Computed values

formula & symmetry & functional & worst-axis ρ_0λ [×10⁻¹⁶ Ω m²] \\
\hline
SrRh3Si2 & P6/mmm & r2SCAN & 36.9 \\